DFT results

La3Cu3Sb4 in I-43d by r2SCAN → calculated minimum direct band gap 0.43 eV